## monoclinic NbY (space group Cm, #8), -1% uniaxial strain parallel to [100]
DFT-PBE results
longest Nb–X distance (X = first-shell neighbor): 3.361 Å
strain averaged over the two transverse directions: 0.429 %

## orthorhombic Hf2NbSc (space group Pmm2, #25)
DFT-PBEsol results
longest Nb–X distance (X = first-shell neighbor): 3.153 Å